Within PBE+D3(BJ), InGa3Te4 in P3m1, #156 (-0.8% biaxial strain in the (0001) plane) (remark: doubtful: the gap is so narrow that the bands may be inverted) is found to have a hole mass (harmonic mean over directions) of 0.129 m_e.

Cu2InAlS4 in P-3m1, #164 was studied in r2SCAN meta-GGA, where its hole mass (harmonic mean over directions) equals 0.770 m_e.

In2AsAlN4 in Pm, #6 was studied in TPSS (remark: doubtful: this method may have relaxed the cell to another structure than the given one), where its hole mass (harmonic mean over directions) equals 0.590 m_e.

GaAlN2 in Pmc21, #26 (-1% uniaxial strain along [010]) was studied in r2SCAN meta-GGA, where its hole mass (harmonic mean over directions) equals 0.636 m_e, its energy relative to the unstrained cell equals 1.099 meV/atom and its uniaxial stress, positive in tension equals -3.226 GPa.